When an O atom (bonded to 1 In and 2 Zn; 3.25 Å from the defect) at interstitial H (charge -1; as a hydroxyl; nearest metals Zn at 2.5 Å, Zn at 2.5 Å, In at 2.6 Å, Ga at 2.7 Å and Ga at 2.9 Å) in amorphous InGaZnO4 of low density (5.53 g/cm³) is calculated with HSE06 on r2SCAN geometries (remark: such values missed their lab check; a learned potential made the glass; metals trap two of the electrons, and in HSE06 such forms are almost never as stable as charge +1), the C_Q(¹⁷O) is 3.15 MHz.